Calculated properties

Cr on a lattice site (Cr$_{\mathrm{C}}$) in C (carbon) in Fd-3m, cubic (charge state -1, 1 unpaired electron) was studied in HSE06 (remark: rough, as its electronic state depends on the k-points), where its radial distance R of the 4 nearest C atoms from Cr equals 1.76 Å and its longitudinal force constant Φ$_{L}$(Cr–C) for the 4 C atoms nearest to Cr equals 29.6 eV/Å².